Simulation summary

crystal; symmetry; theory; result
MgNi6As4; P-6m2; LAK; density of states within about 0.4 eV of the Fermi energy 0.522 states/eV per atom
Rb2OsO4; I-42m; HSE06; "a-axis length 6.596 angstrom; c lattice constant 8.331 angstrom; crystallographic density Dx 3.896 g/cm³; average nearest-neighbor distance ⟨dNN⟩ 2.085 angstrom; min. internuclear distance 1.778 angstrom"
Cd4HgS4Te; Cm; PBEsol; "GH 16.33 GPa; Hill-averaged Young's modulus 44.65 GPa; isotropic Poisson ratio (VRH) 0.367; polycrystalline longitudinal sound velocity 3.694 km s⁻¹; shear sound speed (polycrystalline) 1.694 km s⁻¹; ΘD (elastic) 190.8 K"
WVS4; P-3m1; rVV10; "density of states within about 0.4 eV of the Fermi energy 0.246 states/eV per atom; spin polarization near EF -35.58 %; max. atomic spin moment ms 0.780 Bohr magnetons"